First-principles data

hybrid DFT (HSE06) gives the neutral rhodium self-interstitial (Rh$_{\mathrm{i}}$) in Al$_{5}$RhZr (P4/mmm, No. 123) (vs. pure elements, 28 atoms/cell) (remark: doubtful: it includes the strain energy of another functional's geometry) a formation energy of -1.76 eV. HSE12s gives a neutral Hf vacancy in Hf6In2N (Fm-3m) (36-atom cell) a density of states within about 0.4 eV of the Fermi level of 0.626 states/eV per atom. WC gives Ba2LaZrO6 (C2/m) a density of states within about 0.4 eV of the Fermi level of 0.923 states/eV per atom. MACE-MPA-0 (machine-learned potential) predicts that a substitutional lanthanum impurity at the vanadium site (La$_{\mathrm{V}}$) (12-fold site) in V$_{3}$B$_{2}$ (P4/mbm, No. 127) (1 of 18 replaced) has a substitution energy of 4.98 eV. DFT (r2SCAN) gives MgLa2Pt3Zn4 (C222) a density of states within about 0.4 eV of the Fermi level of 0.499 states/eV per atom. hybrid DFT (HSE06) gives a neutral palladium vacancy (V$_{\mathrm{Pd}}$) (site 3 of 5) in AgPd$_{14}$Nb (P4/mmm, No. 123) (vs. pure elements, 32 atoms/cell) (remark: doubtful: it includes the strain energy of another functional's geometry) a formation energy of 1.56 eV. DFT (PBEsol) predicts that a neutral niobium vacancy (V$_{\mathrm{Nb}}$) (site 3 of 4) in Nb$_{15}$Ti (Pm-3m, No. 221) (32-atom cell, Ti-rich growth conditions) has a formation energy of 2.55 eV. PET-OMAD-S (machine-learned potential) gives a substitutional scandium impurity at the zirconium site (Sc$_{\mathrm{Zr}}$) in ZrS (zirconium monosulfide) (P4/nmm, No. 129) (1 of 16 replaced) a substitution energy of -0.70 eV.